Calculated properties

InGaO3 (R3c) | DFT-r2SCAN | computed bandgap 2.44 eV; vs observed: InGaO3 (β-Ga2O3 type, C2/m): band gap 3.3 eV (approximate)